DFT results

* La$_2$O$_3$(0001) (hexagonal, hydroxylated, 10.0 OH/nm²), C atom (in C2H6Al; bonded to 3 H and Al; one of 2 alike) of the adsorbed product of the step O-H* + AlMe3 → O-AlMe2* + CH4, areal coverage of 0.83 per square nanometer: PBEsol ΔSCF on r2SCAN+rVV10 geometries (remark: its lab check passed, but had no case like this; one of several forms of this termination; the surface is metastable, as it has a lower form; the product may have lower forms; a little less sure, as it converged slowly) C 1s binding energy (referenced to the vacuum level of the adsorbate-free surface, calibrated to one measured line) 287.31 eV
* ordered Ga$_{0.125}$Al$_{0.875}$N (space group Cm), Au at an interstitial site, atomically ordered alloy: hybrid DFT (HSE06) (remark: a lower state may be missing; a further charge may be stable; this method missed its lab check) highest thermodynamically stable charge state 1 e, minimum stable charge state -1 e
* wurtzite GaN (space group P6$_3$mc), Os replacing Ga, charge +3, spin 1, about C3v symmetry, nucleus: Ga with 4 N at 1.93 to 2.00 Å, 5.18 Å from the atom with the most spin: hybrid DFT (HSE06) (remark: the isotropic part lacks core polarization) A$_{iso}$(⁶⁹Ga) -1.74 MHz, axial hyperfine coupling constant b of ⁶⁹Ga (with A∥ = a + 2b) -0.03 MHz
* monoclinic HfO2 (space group P21/c), Nb on Hf's site next to Si on Hf's site, net spin 1 μB at charge -2 and 2 μB at charge -3: HISS (remark: may be a broken-symmetry spin state; the pair isn't bound at some charges; such barriers missed their lab check, and real ones can be far lower) E$_b$,n (classical, CC diagram, q = -2 before capture) 0.10 eV, Marcus electron-capture barrier, q = -2 0.10 eV
* vapor-phase ligand metathesis of PtH(CH$_3$)(CO)$_2$ with SiH$_4$ giving PtH$_2$(CO)$_2$ and SiH$_3$CH$_3$: r2SCAN-D4//ωB97X-D3(BJ) (remark: not checked against measurements; DFT didn't confirm the whole path) TS enthalpy at 298 K relative to separated reactants (singlet pathway, step 1 of 2) 60.0 kJ mol⁻¹
* 2H-AlN, Hf replacing Al complexed with Si replacing Al, charge 0, atom: Hf with 4 N at 2.02 to 2.17 Å, part of the defect: HSE06 ΔSCF on r2SCAN geometries (remark: such values missed their lab check, which had only other elements; the frozen core may make Hf's shifts 10 to 20% too large) Hf 4f core-level binding energy shift relative to substitutional Hf on the Al site in charge state +1 -1.42 eV
* amorphous indium zinc oxide with an atomic In:Zn ratio of 1:1, Zn atom (bonded to 4 O; 3.10 Å from the defect) at interstitial H (charge -1; as H on metal; nearest metals In at 1.8 Å, Zn at 2.6 Å, In at 3.1 Å, Zn at 3.1 Å and Zn at 3.1 Å): LAK on r2SCAN geometries (remark: such values missed their lab check; a learned potential made the glass; usually not the lowest form at this charge) QCC C_Q for Zn-67 -29.3 MHz
* amorphous In-Ga-Zn-O (In:Ga:Zn = 2:1:2), O atom (bonded to 1 In and 3 Zn; 3.36 Å from the defect) at interstitial H (charge -1; as a hydroxyl; nearest metals Zn at 2.4 Å, Zn at 2.5 Å, In at 2.7 Å, In at 2.9 Å and In at 3.0 Å): DFT (r2SCAN) (remark: such values missed their lab check; a learned potential made the glass; it may ionize in a larger cell; metals trap two of the electrons, and in HSE06 such forms are almost never as stable as charge +1; includes a lasting rearrangement of the glass) ¹⁷O quadrupole coupling constant (C_Q) -2.92 MHz, asymmetry parameter η of the electric field gradient tensor 0.76
* clean InP(110), recoil ejection of In from the surface, θ = 25° from the outward normal, φ random over open azimuths, In with 3 In-P surface bonds sitting 0.64 Å beneath the highest atom, E$_R$ = 6.631 eV, 1.47 nm² cell, T = 0 K, one trajectory: r2SCAN molecular dynamics site-projected magnetic moment of the In (atomic spheres) at 18.98 fs 0.00 μ_B, site-projected magnetic moment of the In (atomic spheres) at 37.04 fs 0.00 μ_B, site-projected magnetic moment of the In (atomic spheres) at 57.46 fs 0.13 μ_B, site-projected magnetic moment of the In (atomic spheres) at 79.76 fs 0.05 μ_B, site-projected magnetic moment of the In (atomic spheres) at 103.83 fs 0.02 μ_B, site-projected magnetic moment of the In (atomic spheres) at 133.05 fs 0.01 μ_B
* H-covered 3C-SiC(001)(2×1), reaction NH3(g) + H* → NH2* + H2(g) (exchange with a surface group; the two bonds swap partners) at a surface Si atom, periodic surface cell, 1.52 nm²: transition-state theory on HSE06-D3(BJ)//r2SCAN+rVV10 (remark: not checked against measurements) log10 r (r in s⁻¹ per free site), from the gas phase at 1 Torr and 1100 °C -2.7, log10 r (r in s⁻¹ per free site), from the gas phase at 1 Torr and 1350 °C -1.9, log10 r (r in s⁻¹ per free site), from the gas phase at 1 Torr and 1600 °C -1.3
* LiF (100), ligand transfer F* + SiH2Cl2 → Cl* + SiH2FCl, which hands Cl to a top Li atom (originally bonded to 5 F), 1.18 nm^2 surface supercell: HSE06-D3(BJ)//r2SCAN+rVV10 (remark: not checked against measurements) adsorption energy of the unreacted molecule (negative = exothermic) -0.52 eV, overall reaction energy, separated reactants to separated products -0.26 eV, reaction energy from the separated reactants to the adsorbed products, before desorption -0.81 eV, ΔE$_{des}$ of the gaseous product 0.55 eV
* adsorbate-free Au(111), etch step HCl(g) → Cl (on 3 Au) + H (on 1 Au) (HCl breaking its H-Cl bond), 1.16 nm^2 surface supercell: r2SCAN+rVV10 zero-point energy correction to the activation barrier, relative to the adsorbed state -0.05 eV, zero-point vibrational energy correction to the TS energy, with separated reactants as the zero of energy -0.03 eV, zero-point energy change upon adsorption prior to reaction 0.01 eV, zero-point energy correction to the reaction energy, from separated reactants to product -0.01 eV
* zinc-blende GaAs (space group F-43m), As on Ga's site next to interstitial H, net spin 1 μB at charge 0 and 0 μB at charge -1: HISS + one-dimensional multiphonon theory with HSE06 coupling (remark: one charge is never the lowest (negative U); such values missed their lab check badly, and real capture can be far faster) direct non-radiative multiphonon capture cross-section for electrons at 300 K, defect initially in charge state 0 1.1e-16 cm²
* Si$_{30}$B$_8$O$_{72}$ model of borosilicate glass with four B for every 15 Si, reaction B-O + H2 → B-H + H-O of one molecule with one B-O bond, attack on B with 3 O ligands, at one bond of length 1.37 Å selected for a low TS, leaving O attached to 1 B and 1 Si at 125° relative to the bond: PBE0-D3(BJ) on r2SCAN+rVV10 geometries (remark: barely checked against measurements; the glass is a bond-switching model; probably about 0.2 eV too low, to judge by coupled cluster on molecules; the attacked bond doesn't fully break) transition-state energy relative to the gas-phase molecule and pristine glass 1.80 eV, transition-state energy above the molecule's lowest state beside the bond 1.89 eV
* amorphous indium gallium zinc oxide (In:Ga:Zn = 3:1:1 in atomic ratio) with interstitial hydrogen, averaged over samples, E$_F$ at the CBM, relative to ½H$_2$: hybrid DFT (HSE06) (remark: a learned potential made the glass; the activation energy is too high, to judge by measurements) E$_f$ + E$_m$ (lowest formation energy, long-range migration barrier), q = +1 -0.01 eV
* clean (110) surface of tungsten, band of the symmetric W-C stretch of C bonded to Mo, O and three W (mixed with the skeletal bend at C bonded to Mo, O and three W; the lower in wavenumber of 2 such; one mode per cell) at the reacting site after the step Mo(CO)6 → Mo(CO)5* + CO*, supercell cross-section 1.1 nm²: DFT (PBEsol) (remark: the product may have lower forms) d$_{avg}$ of the bonds involved in the stretching mode 2.204 angstrom
* Si$_2$Cl$_6$ adsorbed on a CoSi$_2$(111) slab, Si-terminated and precovered with 2.7 EtCp per nm², cell cross-section 1.49 nm^2: rev-vdW-DF2 (remark: this method missed its lab check on clean surfaces; the clean surface's cell may differ in width) ΔΔE_ads vs. clean surface (positive = weaker binding) 0.07 eV
* Si(OH)F$_2$-CH$_2$SiH$_3$ Si-C bond oxidation by the anion HO$_2$⁻ in aqueous solution, cluster model of SiC or SiCO, stepwise oxidation mechanism, 3 additional explicit waters, etchant concentration 1 mol/L: LC-ωPBE-D3(BJ)/SMD//B3LYP-D4 (remark: this method missed its lab check; B3LYP-D4 and ωB97M-V disagree, so the saddle may be misplaced) largest free energy barrier at 25 °C measured from the reactants or any preceding on- or off-pathway minimum 149.3 kJ mol⁻¹, per-bond log10 TST rate (rate in s⁻¹) for 1 M etchant at T = 25 °C -13.4
* ordered Hf$_{0.5}$Zr$_{0.5}$O$_2$ (space group Pc), N at an interstitial site, total magnetic moment 0 μB for q = -1 and 1 μB for q = -2: DD-r2SCAN (remark: one charge is never the lowest (negative U)) generalized coordinate change ΔQ, charge states -1/-2 3.46 amu^½ Å, maximum ionic displacement between the -1 and -2 charge states 0.41 angstrom
* amorphous In-Ga-Zn oxide (In:Ga:Zn = 1:3:6), O atom (bonded to 1 In and 3 Zn at 1.89 to 2.23 Å), defect-free, quenched sample 5: LAK on r2SCAN geometries (remark: such values missed their lab check; a learned potential made the glass) ¹⁷O quadrupole coupling constant (C_Q) -1.08 MHz
* α-Al$_2$O$_3$, Mg replacing Al complexed with Y replacing Al, charge 0, spin 1/2, about C1 symmetry, nucleus: Al with 6 O at 1.80 to 1.99 Å, 1.97 Å from the atom with the most spin: PBEsol on HSE06 geometries (remark: the sign means little, as η is near 1) ²⁷Al nuclear quadrupole coupling constant (NQCC) 3.85 MHz
* amorphous indium zinc oxide with an atomic In:Zn ratio of 5:1, In atom (bonded to 5 O at 2.05 to 2.28 Å), defect-free, melt-quenched sample 5: LAK on r2SCAN geometries (remark: such values missed their lab check, which had only other elements; a learned potential made the glass) indium-115 quadrupolar coupling C_Q -310 MHz
* the reaction Si3H8* → SiH3SiH2* + SiH3* on Co/Si-terminated CoSi(100) precovered with 1.9 (Cp) per nm², 1.56 nm² cell: harmonic transition-state theory on optB88-vdW//rev-vdW-DF2 (remark: the same calculation in rev-vdW-DF2 missed its lab check on clean surfaces' barriers; an adsorbate has partly split; an adsorbed state may be short-lived; it may split as it lands) log₁₀ of the forward rate constant k$_f$ (s⁻¹) at 200 °C 9.4, log₁₀ of the forward rate constant k$_f$ (s⁻¹) at 300 °C 10.0, log₁₀ of the forward rate constant k$_f$ (s⁻¹) at 400 °C 10.5
* hydrogen loss from adsorbed CH$_3$CH$_2$OH (CH$_3$CH$_2$OH* → CH$_3$CHOH* + H*) on the Ir(111) slab carrying 1.9 preadsorbed C5H4Me groups per nm², cell cross-section 1.61 nm^2: rev-vdW-DF2 (remark: this method missed its lab check on clean surfaces' barriers) E$_{TS}$ − E$_{IS}$, with the adsorbed reactant as initial state 0.64 eV, reverse barrier height, E$_b$,rev, from products at infinite separation on the surface 0.82 eV
* the reaction RhCl(PF3)2* → Rh(PF3)2* + Cl* on Rh(211) precovered with 5.6 Cl per nm², 1.78 nm² cell: rev-vdW-DF2 (remark: this method missed its lab check on clean surfaces' barriers; the saddle has no imaginary mode on a rigid slab; the clean surface's value is doubtful) change in transition-state energy from the clean surface, with both energies relative to the gas 1.53 eV
* SiMe3(NMe2) adsorbed on hydroxylated MgO(111), with 13.1 bridging OH per nm², associative (non-dissociative) adsorption at 1.09 nm⁻²: rev-vdW-DF2//r2SCAN+rVV10 (remark: not checked against measurements) binding energy to the surface (negative if bound) -0.55 eV
* InAl3As4 (space group P-43m), Rh on In's site, an ordered alloy: DD-RSH-CAM (remark: less sure for a partly filled d or f shell) (1+/0) donor level above the valence band 0.57 eV, (1+/0) donor level below the conduction band 1.68 eV, (0/1−) acceptor level above the valence band 0.81 eV, (0/1−) acceptor level below the conduction band 1.45 eV
* Si$_3$Ge (space group P-4m2) in which Te replaces 3.12% of the Ge atoms (3.8×10²⁰ cm⁻³), ordered alloy phase, periodic dopants in the neutral charge state, undoped r2SCAN lattice vectors, spin-orbit effects omitted: DFT (r2SCAN) (remark: not checked against measurements) energy of the electron valley a fraction 0.33 from Γ toward Z, referenced to the CBM, undoped host 0.189 eV, change on doping of the conduction-band valley energy at 0.33 from Γ to Z relative to E$_C$ 0.142 eV
* bixbyite Y$_2$O$_3$, Ni at an interstitial site, at the global minimum of its migration energy profile: hybrid DFT (HSE06) (remark: the supercell may bias an open shell's anisotropy; not checked against measurements) lowest eigenvalue of the elastic dipole tensor in charge state +2, with the Fermi level at the VBM (positive for lattice expansion) 3.2 eV, P$_2$ (principal elastic dipole components ordered P$_1$ ≤ P$_2$ ≤ P$_3$, positive = expansive), q = +2, E$_F$ = E$_{VBM}$ 3.2 eV, largest principal elastic dipole component, q = +2, Fermi level referenced to and set at the VBM (positive sign for lattice dilation) 9.8 eV
* β-Si$_3$N$_4$(0001) with 6.0 × 10¹⁴ OH/cm² and 6.0 × 10¹⁴ NH/cm², etch step (*N)2(*NH)Si(OH) + HF(g) + NH3(g) → (*N)(*NH)SiF(OH) + *NH + NH3(g) (HF breaking the Si-N back bond (to *N), with NH3 as the proton's relay), supercell cross-section 1.50 nm²: RPBE//r2SCAN+rVV10 (remark: r2SCAN+rVV10 missed its lab check on barriers; a higher saddle may lie on the way; the saddle covers only a later part of the step; the surface is metastable, as it has a lower form) transition-state energy relative to the separated reactants 0.87 eV
* Co monomer on Cu(100) with a quarter of the first-layer atoms replaced by Ir: transition-state theory on RPBE with r2SCAN+rVV10's prefactor (remark: not checked against measurements; the adatom is partly embedded, or the surface buckles under it; the added element's arrangement is assumed) rate constant k$_{hop}$(25 °C) per path, easiest direction 36000 s⁻¹, rate constant k$_{hop}$(100 °C) per path, easiest direction 1.5e+06 s⁻¹, rate constant k$_{hop}$(250 °C) per path, easiest direction 1.1e+08 s⁻¹, rate constant k$_{hop}$(400 °C) per path, easiest direction 1.1e+09 s⁻¹
* amorphous La2Si2O7, reaction La-O + NH3 → La-NH2 + H-O of one molecule with one La-O bond, at one 2.68 Å bond picked as typical, with the attacked La bonded to 7 O, and the leaving O to 1 Si and 3 La at angles of 88°, 102° and 105° to the bond: r2SCAN+rVV10 (remark: a learned potential made the glass; other bonds change too; includes a lasting rearrangement of the glass) ZPE correction to the energy of the reactant complex (relative to the isolated molecule and pristine glass) 0.16 eV, ZPVE contribution to the reaction energy ΔE$_r$ (w.r.t. the gas-phase reactant and guest-free glass) 0.08 eV